* hydroxyl-covered monoclinic HfO2(-111) with OH densities of 2.3 nm⁻² (terminal) and 2.3 nm⁻² (bridging), surface Hf atom (bonded to 6 O, and to O of the adsorbate; 1.6 Å below the adsorbate-free surface's top heavy atom) beside the adsorbed product of the step O-Hf(MeCp)2(OMe)* + H2O → O-Hf(MeCp)2(OH)* + MeOH (earlier: Hf(MeCp)2Me(OMe) binds at O-H and loses Me as CH4), 0.76 nm⁻² coverage: r2SCAN on r2SCAN+rVV10 geometries (remark: the product may have lower forms) Bader effective charge of hafnium in the ground state 2.68 e, Hf Bader charge (core-hole state, incl. hole charge) 2.83 e
* α-cristobalite SiO2(101) with 4.9 single silanols per nm², Hf atom (in C6H18HfMgN3O; bonded to O and 3 N) of the adsorbed product of the step Mg-O-H* + Hf(NMe2)4 → Mg-O-Hf(NMe2)3* + HNMe2 (earlier: MgCp2 binds at O-H and loses Cp as CpH, then H2O replaces the grafted group's Cp with OH, releasing CpH), coverage 0.61 per nm²: r2SCAN on r2SCAN+rVV10 geometries (remark: the product may have lower forms) Bader effective charge of hafnium in the ground state 2.33 e, Hf Bader charge (core-hole state, incl. hole charge) 2.36 e, Bader electron gain ΔN of the adsorbate in response to core ionization (overestimates the transferred charge) 0.07
* hydroxylated α-Al2O3(0001) surface with 15.3 bridging OH groups per nm², Hf atom (in C12H30HfN3; bonded to 3 N, and to 3 O of the surface) of the adsorbed product of the step O-H* + Hf(NEt2)4 → O-Hf(NEt2)3* + HNEt2, 0.73 nm⁻² coverage: r2SCAN on r2SCAN+rVV10 geometries (remark: the product may have lower forms) Bader effective charge of hafnium in the ground state 2.52 e, Hf Bader charge (core-hole state, incl. hole charge) 2.55 e, Bader electron gain ΔN of the adsorbate in response to core ionization (overestimates the transferred charge) 0.28
* ordered Hf0.5Zr0.5O2 (Pc), C_O–Va_O, polar orthorhombic structure, (001) planes alternately occupied by hafnium and zirconium, -2 charge state, first oxygen site having 2 Hf neighbors at 2.13–2.25 Å and 2 Zr at 2.13–2.26 Å, the second having 2 Hf at 2.12–2.24 Å and 2 Zr at 2.15–2.26 Å: r2SCAN partial charge q from Bader analysis of one Hf atom 3.0 Å away from the defect center, the lower in signed value of 2 types there 2.04 e, q_Bader(Hf) for one atom 3.0 Å from the defect center (higher of 2 distinct values at this distance) 2.54 e, average Bader charge of 2 Hf atoms 3.1 Å from the defect center 2.50 e, Bader effective charge of an individual O atom at a distance of 3.1 Å from the defect center -1.33 e, Bader effective charge of an individual O atom at a distance of 3.2 Å from the defect center -1.34 e, Bader effective charge of an individual O atom at a distance of 3.7 Å from the defect center -1.37 e